According to EAM (force field), WNi₄ (space group R-3m) (in the WPd₄ lattice) (remark: without LO-TO splitting) has a highest-frequency Γ mode without LO–TO splitting of 139 cm^-1.